Computed values

Within TPSS, rhombohedral NaLi2Rh3Se6 (R-3, No. 148) is found to have an electron effective mass of 0.29 electron masses.
orthorhombic Rb2Ag2TiSe4 (C222, No. 21) was studied in PET-MAD-S 1.6 (machine-learned potential), where its bulk modulus equals 24 GPa.